First-principles data

r2SCAN+rVV10 run on ZrSiS (P4/nmm, no. 129), (001) surface finished: electron work function = 4.81 eV
PBE run on RhPb2 (I4/mcm, no. 140), (100) surface finished: electron work function = 3.77 eV
r²SCAN run on AcAlGe (Imma, no. 74), (100) surface finished: electron work function = 3.23 eV
r2SCAN+rVV10 run on B2 TiZn, (211) surface finished: electron work function = 4.02 eV
PBE run on Os2AlB2 (I4/mmm), (103) surface finished: electron work function = 4.64 eV
PBE run on LuZr2Mo6 (P-3m1, no. 164), (0001) surface finished: electron work function = 2.84 eV
PBE run on B2 LuIr, (110) surface finished: electron work function = 4.00 eV
PBE run on tetragonal Mo2B (I4/mcm), (211) surface finished: electron work function = 4.67 eV
PBE run on BaNi2P2 (I4/mmm, no. 139), (103) surface, treated as non-magnetic finished: electron work function = 3.56 eV
PBE run on Ba2Rh (Cmcm, no. 63), (110) surface finished: electron work function = 2.35 eV
r2SCAN+rVV10 run on delta-NiIn (Pm-3m), (211) surface, no spin finished: electron work function = 4.49 eV
r²SCAN run on Ba4Pd11Cd2H2 (R-3m), (0001) surface finished: electron work function = 1.76 eV
r2SCAN+rVV10 run on Zr2RePd (Fm-3m, no. 225), (111) surface finished: electron work function = 3.65 eV
PBE run on SrAgGe (Pnma, no. 62), (010) surface finished: electron work function = 3.20 eV
r²SCAN run on LaReSi (P4/nmm, no. 129), (001) surface finished: electron work function = 2.33 eV
r2SCAN+rVV10 run on SrRhGa (P4/nmm, no. 129), (001) surface finished: electron work function = 2.44 eV
r2SCAN+rVV10 run on TiSiSe (P4/nmm, no. 129), (001) surface finished: electron work function = 5.13 eV
r2SCAN+rVV10 run on CaScPd2 (Fm-3m, no. 225), (110) surface finished: electron work function = 3.13 eV
PBE run on Ni3TiS5 (P-3m1, no. 164), (0001) surface, treated as non-magnetic finished: electron work function = 5.52 eV
PBE run on L21 ScAg2In, (110) surface finished: electron work function = 4.15 eV
PBE run on orthorhombic WP, (011) surface finished: electron work function = 4.94 eV
r²SCAN run on BaRu2B2 (Fddd), (111) surface finished: electron work function = 2.26 eV
r2SCAN+rVV10 run on SrTh4Co3Ni (Pmmn, no. 59), (001) surface, treated as non-magnetic finished: electron work function = 2.49 eV
r²SCAN run on BaNi12B6 (R-3m), (01-12) surface, no spin finished: electron work function = 4.34 eV
PBE run on KCu2S2 (I4/mmm, no. 139), (101) surface finished: electron work function = 4.97 eV
r²SCAN run on ReOs (Pmma, no. 51), (011) surface finished: electron work function = 4.79 eV
r²SCAN run on RaBaPt2P2 (P21, no. 4), (100) surface finished: electron work function = 1.32 eV
r2SCAN+rVV10 run on NaRuAs (P4/nmm, no. 129), (001) surface finished: electron work function = 2.01 eV
r²SCAN run on CaAcSi2 (Pmmn, no. 59), (001) surface finished: electron work function = 2.55 eV
r²SCAN run on B2 ScPt (Pm-3m), (211) surface finished: electron work function = 3.42 eV
PBE run on BaPd2 (P6/mmm, no. 191), (10-12) surface finished: electron work function = 2.93 eV
r2SCAN+rVV10 run on ZrCu2P2 (P-3m1, no. 164), (01-12) surface finished: electron work function = 4.44 eV